Computed values

compound  space group  theory  remark  relative energy vs. I4/mmm ordering [meV per atom]
orthorhombic CdSn2S3  Cmcm  PET-OMat-S (machine-learned potential)  doubtful: it includes the strain energy of another functional's geometry  5.339